First-principles data

At the AM05 level, a v_In× center (site 2 of 3) in In3GaO6 (#146) (40-atom cell, from the pure elements) (remark: doubtful: it includes the strain energy of another functional's geometry) shows a formation energy E_f of 8.46 eV.
At the LDA level, LaPdGa3 (#119) shows an average volume per atom of 18.7 Å³ per atom.
According to WC, the (11-20) surface of InAlPAs (R3m) (6.1 Å film) (remark: doubtful: it includes the strain energy of another functional's geometry) has an E_surf of 0.81 J/m².
Experiment gives bulk CdTe (sphalerite, F-43m) a band gap of 1.5 eV (at Γ). According to HSE06@PBE, the zinc blende CdTe (110) surface (#216) (9.2 Å film) has a computed VBM–CBM gap of 2.15 eV.